a-Y2O3, one N2 molecule, at one cell's lowest site, centred 1.41 Å from the nearest atom of the undisturbed glass, closest contact N to O 2.51 Å
functional: r2SCAN+rVV10
remark: not checked against measurements; a learned potential made the glass; bonds of the glass change; counted from a lower form of the glass
binding energy of the dissolved species in the host (free gas as zero, negative if bound): 0.24 eV
zero-point energy correction to the solution energy: 0.06 eV

Ti2CN (space group I4_1/amd, No. 141), Nb in an interstitial position (Nb_i), an ordered alloy
functional: r²SCAN
remark: not checked against measurements; it pushes an atom of Ti off its site
solution energy of Nb relative to bulk Nb: 9.26 eV